Simulation summary

compound, case, functional, remark, mean Born effective charge of Dy [e], mean Born effective charge of Hf [e], mean Born effective charge of O [e]
Dy-doped tetragonal (P42/nmc) HfO₂ with Dy on 12.5% of cation sites and compensating vacancies on 3.12% of O sites, "fully relaxed, single Hf₂₈Dy₄O₆₂ SQS", r²SCAN+rVV10, "the tetragonal cell is distorted, and is tetragonal only on average; the cell is held, and may deform if free", 3.99, 5.20, -2.61